{"formula": "Hf3FeCo2N", "sg": "Fd-3m", "case": "double counting: fixed, kelvin: 600", "xc": "r²SCAN+DMFT at 600 K with a fixed double counting", "DMFT magnetic-ion character of the band-edge states (lesser of the two edge values, 0 if there is no gap or a broad band defines it) [%]": 0.00}
{"formula": "YCuTeS", "sg": "Pnma", "xc": "r²SCAN+rVV10", "compression modulus [GPa]": 63}